Computed values

With r2SCAN+rVV10//rev-vdW-DF2, we obtain for AlH(CH3) adsorbed on Al-terminated θ-CuAl2(001) precovered with 3.8 (Cp) per nm² (1.83 nm² cell) (remark: the same calculation in rev-vdW-DF2 missed its lab check on clean surfaces; the surface itself rearranges; an adsorbed state may be short-lived; the search may have missed a lower arrangement of the layer) a ΔEf vs. Al(s) and CH4(g) of 1.01 eV. Calculations on Ga on Al's site near the interface of amorphous Al2O3 on amorphous InGaZn4O7 (5.1 Å into the amorphous Al2O3 from interface 2, at a site bonded to 5 O, Fermi level at the VBM of amorphous InGaZn4O7, against α-Ga and fcc Al) with HISS (remark: one site in one model; a hybrid's energy for a metal is a doubtful reference; not checked against measurements) yield a defect formation energy in charge state 0 of 3.08 eV. Calculations on V_O near the interfaces of a Hf0.5Zr0.5O2/SiO2 bilayer on Si(001) (0.1 Å into the amorphous Hf0.5Zr0.5O2 from interface 2, the first interface of SiO2 with Hf0.5Zr0.5O2, at a site bonded to 1 Si + 2 Zr, Fermi level at the VBM of Si, against O2 molecules) with hybrid DFT (HSE06) (remark: one site in one model; the defect moves or rebonds away from this site; includes a wider rearrangement of the stack; a lower state of another sort isn't counted; a lower structure may be missing; not checked against measurements) yield a defect formation energy in charge state +2 of 3.93 eV. Calculations on Ni(CH2CHCH2) adsorbed on Si-terminated NiSi2(111) precovered with 7.8 Si per nm² (1.15 nm² cell) with r2SCAN+rVV10//rev-vdW-DF2 (remark: the same calculation in rev-vdW-DF2 missed its lab check on clean surfaces; the surface itself rearranges) yield a formation energy relative to Ni(s), CH4(g) and H2(g) of 1.92 eV and an adsorption energy difference from the bare surface (positive if weaker) of 0.10 eV. With RPBE//rev-vdW-DF2, we obtain for NH2 adsorbed on (CH3)3CN-precovered Mo(321) with 3.0 (CH3)3CN per nm² (1.67 nm² cell) (remark: the same calculation in rev-vdW-DF2 missed its lab check on clean surfaces; the layer has a lower arrangement that the search missed; the search may have missed a lower arrangement of the layer) an energy of formation from NH3(g) and H2(g) of -0.93 eV. With HISS, we obtain for N substituting for O near the a-SiO2/a-InGaZnO4 interface (0.8 Å into the amorphous InGaZnO4 from interface 1, at a site bonded to 1 Ga + 1 In + 1 Si, Fermi level at the VBM of amorphous InGaZnO4, against N2 molecules and O2 molecules) (remark: one site in one model; includes a wider rearrangement of the stack; not converged with the cell's size; an unsure charge correction; not checked against measurements) a defect formation energy in charge state +5 of -8.60 eV and a defect formation energy in charge state +4 of -5.26 eV. With DFT (r2SCAN), we obtain for interstitial fluorine near the interface between amorphous HfO2 and the underlying amorphous In3GaZn2O8 (0.6 Å into the amorphous HfO2 from interface 2, bonded to 1 Hf at charge +1, bonded to 2 Hf at charge -1, Fermi level at the VBM of amorphous In3GaZn2O8, against F2 molecules) (remark: one site in one model; not converged with the cell's size; not checked against measurements) a defect formation energy in charge state +1 of -1.78 eV. With rev-vdW-DF2, we obtain for CH3CCHCCH3 adsorbed on Al-terminated Ni2Al3(10-11) (remark: this method missed its lab check) an energy of formation from CH4(g) and H2(g) of 3.72 eV. Calculations on interstitial H near the interface of Al2O3 on Si(001) (0.8 Å into the amorphous Al2O3 from interface 2, the lower (001) face of Si against Al2O3, bonded to 1 O at charge +1, bonded to 1 Si at charge -1, Fermi level at the VBM of Si, against H2 molecules) with DFT (r2SCAN) (remark: one site in one model; not checked against measurements) yield a defect formation energy in charge state +1 of 0.38 eV. Calculations on an intact N2 molecule in the interstitial space of amorphous In–Ga–Zn oxide (In/Ga/Zn = 2/2/1) (at a site beside a void where it rests at charge 0 as an N2 molecule, with N bonded to no metal, and N bonded to no metal, Fermi level at the conduction band minimum, against N2 gas) with HISS (remark: a learned potential made the glass; not checked against measurements; without dispersion; one site in one model; includes a lasting rearrangement of the glass) yield a formation energy in charge state 0 of 0.96 eV. With rev-vdW-DF2, we obtain for SiH2I adsorbed on Si-terminated tetragonal MoSi2(112) precovered with 14.5 F per nm² (1.24 nm² cell) (remark: this method missed its lab check on clean surfaces; the surface itself rearranges; the layer rearranges into a higher form than its reference, and a lower one may exist; the layer has a lower arrangement that the search missed; may include a further rebuilding of the surface) a ΔE_form with SiH4, HI and H2 gases as the energy reference of -0.71 eV and an adsorption energy difference from the bare surface (positive if weaker) of 1.00 eV. With RPBE//rev-vdW-DF2, we obtain for Al(CH3)2 adsorbed on Al-terminated RuAl(100) precovered with 3.1 (Cp) per nm² (1.61 nm² cell) (remark: the same calculation in rev-vdW-DF2 missed its lab check on clean surfaces; an adsorbed state may be short-lived) a formation energy relative to Al(s), CH4(g) and H2(g) of 1.73 eV. Calculations on a Ga vacancy near the interface of Al2O3 on As-terminated In0.5Ga0.5As(001) (8.3 Å into the In0.5Ga0.5As from interface 1, the upper As-terminated (001) face of In0.5Ga0.5As against Al2O3, at a site bonded to 4 As, Fermi level at the VBM of In0.5Ga0.5As, against α-Ga) with hybrid DFT (HSE06) (remark: one site in one model; a hybrid's energy for a metal is a doubtful reference; not checked against measurements) yield a defect formation energy in charge state -3 of 4.83 eV. Calculations on adsorbed Ni(CH2CHCH2)(CH2CHCH) on Ni–Si-terminated NiSi(010) (lattice constants ordered b < a < c) with optB88-vdW//rev-vdW-DF2 (remark: the same calculation in rev-vdW-DF2 missed its lab check) yield a formation energy relative to Ni(s), CH4(g) and H2(g) of 4.25 eV. Calculations on HCOO* on dmbd-precovered Ru(10-15) (1.2 dmbd/nm²) (1.69 nm² cell, dmbd: 2,3-dimethylbutadiene) with r2SCAN+rVV10//rev-vdW-DF2 (remark: the same calculation in rev-vdW-DF2 missed its lab check on clean surfaces) yield a ΔE_form with H2O, CH4 and H2 gases as the energy reference of 0.08 eV. With DFT (r2SCAN), we obtain for a Ga-site vacancy close to the interface of SiO2 on the polar GaN faces (3.9 Å into the GaN from interface 2, the N face, (000-1), of GaN against SiO2, at a site bonded to 4 N, Fermi level at the VBM of GaN, against α-Ga) (remark: one site in one model; the defect moves or rebonds away from this site; not converged with the cell's size; not checked against measurements) a defect formation energy in charge state +2 of 6.75 eV.